| formula | symmetry | theory | remark | result |
|---|---|---|---|---|
| triclinic C12H9F3N2Si | P-1, #2 | r²SCAN+rVV10 | - | C 2p electron count per atom (filled states) 2.8; band center ε_2p − E_VBM of occupied C states -4.42 eV; F 2p electron count per atom (filled states) 5.6; band center ε_2p − E_VBM of occupied F states -5.03 eV |
| KBC3F5 | P21/c | hybrid DFT (HSE06) | - | calculated band gap E_g 5.19 eV |
| monoclinic Ba8CaAu4 intermetallic | C2/m, #12 | DFT (r2SCAN) | - | N_5d(E_F) of Ba in states/(eV·Ba atom) 0.86; N_3d(E_F) of Ca in states/(eV·Ca atom) 0.48; N_5d(E_F) of Au in states/(eV·Au atom) 0.026 |
| Ba3Ag2Ge4 | C2/m | DFT (r2SCAN) | - | Ge 4p electron count per atom (filled states) 3.4; occupied Ge 4p band center relative to the Fermi level -2.10 eV |
| Rb2CaZnAs2 | Ibam | r²SCAN+rVV10 | - | V/N 29.7 A^3/atom |
| monoclinic Pt(HF2)F4 | C2/m, #12 | r²SCAN+rVV10 | - | antiferromagnetic ordering temperature 24 K; mean-field transition temperature T_MF 40 K; Curie–Weiss temperature -19 K; bandwidth of spin-wave excitations 26 meV; maximum spin wave speed c_max 12 km s⁻¹; lowest magnon velocity 3.1 km s⁻¹ |
| monoclinic Sc2BrCl2 | C2/m, #12 | r²SCAN+rVV10 | - | average electron effective mass 2.40 m_0 |
| hexagonal cobalt manganese oxide (CoMn3O8) | P63mc, #186 | r²SCAN+U | - | nearest-neighbour Co–O distance 1.87 angstrom; nearest-neighbour Mn–O distance 1.88 angstrom |
| MnIrO4 | Cmmm | r²SCAN+U | - | imaginary dielectric function ε_2 (interband only) at 3 eV 6.0; imaginary dielectric function ε_2 (interband only) at 5 eV 5.3 |
| monoclinic magnesium amidoborane monoammoniate | P21/c, #14 | hybrid DFT (HSE06) | - | calculated minimum direct energy gap 6.70 eV; calculated band gap with SOC 6.59 eV |
| Ba2Pd4InGe3 | P-4m2 | DFT (r2SCAN) | - | absorption cross section per unit volume of a small sphere in water from 400 to 700 nm 32 μm²/μm³; absorption cross section per unit volume of a small sphere in water from 700 to 1350 nm 5.3 μm²/μm³ |
| triclinic C14H10Cl2O2 | P-1, #2 | r²SCAN+rVV10 | - | m*_DOS (electrons) 8.1 m_0; effective density of states in the conduction band at 300 K 5.8e+20 per cm³; E_CB2 − E_CB1 0.18 eV; hole effective mass 6.4 m_0; hole density-of-states effective mass 6.7 m_0; hole effective density of states (Nv) at 300 K 4.4e+20 per cm³ |
| L12 Mn3Ir | Pm-3m | DFT (r2SCAN) | - | Bader partial charge averaged over Mn sites 0.52 e; Bader partial charge averaged over Ir sites -1.55 e |
| Sr3Zn3Ga8 | C2/m | DFT (r2SCAN) | - | nearest-neighbour Zn–Ga distance 2.61 angstrom; NN Ga–Ga separation 2.65 angstrom; nearest-neighbour Sr–Ga distance 3.21 angstrom |
| cubic ScHfPtZn intermetallic | F-43m, #216 | DFT (r2SCAN) | - | Zn 3d electron count per atom (filled states) 9.9; occupied Zn 3d band center relative to the Fermi level -7.69 eV |
| orthorhombic thallium copper manganese sulfide (Tl2CuMnS4) | Fddd, #70 | DFT (r2SCAN) | - | S quadrupolar coupling magnitude 8.78 MHz; highest nuclear quadrupole resonance frequency of sulfur 5.03 MHz |
| Ba2MgRh4Sn3 | P-4m2 | DFT (r2SCAN) | - | shear modulus μ 30.8 GPa; elastic modulus 82.5 GPa; Poisson's ratio ν 0.34; D_calc 7.72 g cm⁻³; bulk modulus B 85.5 GPa; universal anisotropy index A^U 0.27 |
| RuIrPdPt | P4mm | DFT (r2SCAN) | metallic, and in good metals electrons carry most of the heat | bulk/shear modulus ratio 2.03; speed of sound (longitudinal) 5.21 km s⁻¹; shear sound velocity 2.84 km s⁻¹; mean sound speed 3.17 km s⁻¹; Debye characteristic temperature 387 K; κ_ph,min 1.0 W/m·K |
| FeInGaF6 | C2 | r²SCAN+U | - | D_calc 4.02 g cm⁻³ |
| triclinic Cr3Ni2Rh6 intermetallic | P-1, #2 | DFT (r2SCAN) | - | nearest-neighbour Ni–Rh distance 2.56 angstrom; nearest-neighbour Cr–Rh distance 2.57 angstrom; nearest-neighbour Cr–Ni distance 2.62 angstrom; NN Rh–Rh separation 2.62 angstrom |
| C7H15F6N2O2P | P21 | r²SCAN+rVV10 | - | V/N 8.3 A^3/atom |
| cubic barium calcium palladium oxide (Ba2CaPdO6) | Fm-3m, #225 | DFT (r2SCAN) | - | Curie point T_c 318 K; mean-field transition temperature T_MF 393 K; Curie–Weiss temperature 393 K; bandwidth of spin-wave excitations 132 meV |
| hexagonal strontium nickel antimonide (SrNiSb) | P-6m2, #187 | r²SCAN+rVV10 | - | position of the reflectivity dip 410 nm; minimum reflectance of the dip 16 % |
| monoclinic sodium ruthenium nitride (Na4RuN3) | Cc, #9 | hybrid DFT (HSE06) | - | max abs(m) in Ru atomic spheres 0.31 μB; max abs(m) in N atomic spheres 0.29 μB |